Computed values

Formula; Case; Functional; Remark; Result
a-InGaZnO4 (cooling rate 3 K/ps); "Ga atom (neighbours O at 1.80, 1.84 and 1.91 Å; H at 1.59 Å; nearest metal Ga at 3.02 Å; 1.59 Å from the defect) at an O vacancy holding one H (charge -1; as H on metal; the missing O was bonded to 2 Ga and 2 Zn; nearest metals Zn at 1.3 Å, Zn at 1.6 Å, Ga at 2.3 Å, In at 2.8 Å and Ga at 3.2 Å)"; HSE06 on r2SCAN geometries; "such values missed their lab check; a learned potential made the glass; it may ionize in a larger cell; metals trap two of the electrons, and in HSE06 such forms are almost never as stable as charge +1"; "C_Q (e²qQ/h) of ⁷¹Ga 20.9 MHz; quadrupolar asymmetry parameter η_Q 0.49"
dried non-crystalline SiO2 featuring exposed, strained Si sites and free OH groups at an areal density of 1.4 nm⁻²; reaction O-H* + HfCl4 → O-HfCl3* + HCl, 1.45 nm² surface unit cell; optB88-vdW//r2SCAN+rVV10; "r2SCAN+rVV10 missed its lab check on barriers; a lower path may exist; one patch of a glass that a learned potential made; the slab has a lower form"; "activation energy from the adsorbed state 0.83 eV; TS energy relative to separated reactants -0.43 eV"